First-principles data

formula	system	method	remark	result
NiCl2(10-14)	reaction Ni* + Cl* + Hdmae(g) → Ni(dmae)* + HCl(g) (dmae = 2-dimethylaminoethoxide) at a top Ni atom (originally bonded to 5 Cl), 1.44 nm² cell	HSE06-D3(BJ)//r2SCAN+rVV10	not checked against measurements	reaction energy ΔE for taking up the ligand -0.53 eV
bare Ru(0001)	reaction HfCp(NMe2)3 → Hf(C5H5)(NMe2)2* + NMe2* (HfCp(NMe2)3 = (cyclopentadienyl)tris(dimethylamido)hafnium) at a full inhibitor layer of benzaldehyde (bound by benzaldehyde → C7H5O* + ½ H2; 2.5 per nm²), less one molecule per cell,, 1.57 nm² cell, gas at 10 Pa	transition-state theory on optB88-vdW//r2SCAN+rVV10	not checked against measurements; the product can fall back, so it assumes a further step that takes 1 s; with estimated vibrations	base-10 logarithm of the per-site net rate in s⁻¹ at 150 °C, assuming no competing reactions -22.7; base-10 logarithm of the per-site net rate in s⁻¹ at 250 °C, assuming no competing reactions -22.3; base-10 logarithm of the per-site net rate in s⁻¹ at 350 °C, assuming no competing reactions -22.0
InGaZnO4 (amorphous, low density, 4.75 g/cm³)	In atom (neighbours O at 2.06, 2.08, 2.10 and 2.23 Å; nearest metal Zn at 3.00 Å; 2.46 Å from the defect) at an O vacancy holding two H (charge +1; as H2; the missing O was bonded to 2 In, 1 Ga and 1 Zn; nearest metals Zn at 2.2 Å, Ga at 2.3 Å, In at 2.6 Å, In at 2.6 Å and Ga at 3.2 Å)	r²SCAN	not checked against measurements; a learned potential made the glass; this method's Ga and In couplings were 30 to 70% too small in two measured radicals; the isotropic part lacks core polarization; this form is never the stable one in HSE06	isotropic hyperfine constant A_iso of ¹¹⁵In 149 MHz; ¹¹⁵In A-tensor principal value (smallest by absolute value) 141 MHz; ¹¹⁵In A-tensor principal value (middle by absolute value) 143 MHz; principal hyperfine parameter A_ii of ¹¹⁵In (largest in magnitude) 162 MHz
unsupported (100) nanosheet comprising 6 cationic layers of antipolar Pbca-HfO2	orientation given in the axes of a 10.0 × 5.2 × 5.0 Å cell, both faces clean	r2SCAN+rVV10	not checked against measurements	interlayer spacing between cation layers 1 and 2 (numbered from the surface, averaged over both faces) 2.248 Å; interlayer spacing between cation layers 2 and 3 (numbered from the surface, averaged over both faces) 2.693 Å; interlayer spacing between cation layers 3 and 4 (numbered from the surface, averaged over both faces) 2.297 Å